compound & space group & system & functional & formation enthalpy [eV] \\
\hline
Zr3Al4C6 & R-3m & neutral vacancy on the aluminum sublattice, Al-rich & r2SCAN & 2.98 \\
Mg2SnGeN4 & Pmn21 & neutral N vacancy, N-rich & r2SCAN+rVV10 & 2.76 \\
FeAsO4 & Pnma & neutral vacancy on the oxygen sublattice, O-rich & r2SCAN+U & 2.43 \\
NaCaRuGe2 & C2/m & neutral vacancy on the ruthenium sublattice, Ru-rich & r2SCAN & 1.20 \\